Calculated properties

crystal & space group & case & theory & remark & result \\
\hline
rhombohedral Ti$_2$Zn$_2$C & R$\bar{3}$m & - & PBEsol+DMFT & - & largest persistent d-electron local moment in the paramagnet 0.078 Bohr magnetons; largest unscreened (instantaneous) d-shell local moment 1.590 Bohr magnetons; quasiparticle mass enhancement 1/Z 1.088 \\
rhombohedral SrSb$_2$SnO$_6$ & R3 & +4.5% [0001] uniaxial strain & PET-OMAD-S+D3(BJ) (machine-learned potential) & doubtful: it relaxed to a cell whose proportions differ from the given one's by over 8% & average volume per atom 15.3 Å³/atom \\
orthorhombic Li$_3$H$_2$F & Immm & - & DFT-PBEsol & - & computed direct gap E$_g$,dir 4.854 eV \\
cubic NbCd$_3$ & Pm$\bar{3}$m & - & DFT (r2SCAN) & - & density of states within about 0.2 eV of the Fermi energy 0.417 states/eV per atom; mean carrier speed at the Fermi energy 4.863 10⁵ m/s \\
cubic Mg$_4$Cu$_3$AgSb$_4$ & P$\bar{4}$3m & - & PET-OMAD-S (machine-learned potential) & - & G$_{VRH}$ 31.78 GPa; polycrystalline Young's modulus (Hill) 82.24 GPa; highest Gamma-point phonon wavenumber of the calculated cell 231.7 cm^-1; MgAgSb–MgCuSb mixing energy (F$\bar{4}$3m endmembers as reference) 4.701 meV atom⁻¹; Poisson's ratio ν$_H$ in the Hill approximation 0.294; longitudinal wave velocity of the polycrystalline aggregate 4.250 km/s \\
monoclinic In$_3$AlSb$_4$ & Pm & - & BEEF-vdW & - & computed energy band gap 0.00 eV \\
tetragonal LaMn$_2$AlGaC & P4mm & - & hybrid DFT (HSE06) & doubtful & average volume per atom 16.8 Å³/atom \\
cubic CsRb$_2$Bi & Fm$\bar{3}$m & - & DFT-PBEsol & - & average volume per atom 44.9 Å³/atom \\
hexagonal Mg$_2$V$_3$O$_8$ & P6$_3$mc & keeping the Mg$_2$Mo$_3$O$_8$ lattice & HISS & - & total magnetic moment per atom 0.23 μB per atom \\
trigonal Ti$_5$NbC$_3$ & P31m & - & DFT (r2SCAN) & - & average volume per atom 13.3 Å³/atom \\
Nb5In & P4/mmm & - & hybrid DFT (HSE06) & without LO-TO splitting & highest phonon wavenumber at q = 0 (without LO–TO splitting) 227 cm^-1 \\
hexagonal Hf$_4$AuGaN$_2$ & P$\bar{6}$m2 & - & DFT-PBEsol & - & density of states within about 0.2 eV of the Fermi energy 0.368 states/eV per atom; G$_{VRH}$ 96.61 GPa; polycrystalline Young's modulus (Hill) 245.7 GPa; elastic stiffness coefficient c$_{11}$ 297.3 GPa; elastic stiffness coefficient c$_{12}$ 98.79 GPa; elastic stiffness coefficient c$_{13}$ 129.7 GPa \\